Computed values

At the r2SCAN+rVV10 level, an unsupported (001) nanosheet comprising 6 cationic layers of m-HfO₂ (P21/c) (2×1 cell with bare faces: 1 Si substituted for Hf, 53 Å² cell, dopant layer = 2nd cation layer from the surface) (remark: not checked against measurements) shows a layer-resolved mean bond-vector change on doping, cation layer 1 from the dopant side of 0.23 angstrom, a layer-resolved mean bond-vector change on doping, cation layer 2 from the dopant side of 0.36 angstrom, a layer-resolved mean bond-vector change on doping, cation layer 3 from the dopant side of 0.18 angstrom, a layer-resolved mean bond-vector change on doping, cation layer 4 from the dopant side of 0.07 angstrom, a layer-resolved mean bond-vector change on doping, cation layer 5 from the dopant side of 0.04 angstrom and a layer-resolved mean bond-vector change on doping, cation layer 6 from the dopant side of 0.03 angstrom.